[PET-OMat-S (machine-learned potential)] ordered Cd₀.₅Zn₀.₅S (space group Pmn2₁): average volume per atom = 23.0 Å^3/atom
[PBEsol] Ru₃W₄ (space group R3m): average volume per atom = 15.0 Å^3/atom